Computed values

PBE+D3 predicts that ZnGeP2 (Pna21) has a mean electron effective mass of 0.35 electron masses.
PBE gives Ba4Hf3ZrO10S2 (P4mm) (+2% biaxial strain in the (001) plane, other dimensions held) a mean electron effective mass of 0.61 electron masses.
PBE predicts that SiAs2O7 (P63/m, No. 176) has a mean electron effective mass of 0.55 electron masses.
PBE gives HfZrO4 (Pc) (+1.5% biaxial strain in the (100) plane, other dimensions held) a mean electron effective mass of 2.30 electron masses.
r²SCAN+D3(BJ) gives Al2SeS (P-6m2, No. 187) a mean electron effective mass of 0.83 electron masses.
PW91 gives lanthanum scandate (P21/m, No. 11) a mean electron effective mass of 0.80 electron masses.
PBE predicts that indium vanadate (Cmmm, No. 65) has a mean electron effective mass of 0.82 electron masses.
PBEsol predicts that KCuO (I4/mmm, No. 139) has a mean electron effective mass of 0.51 electron masses.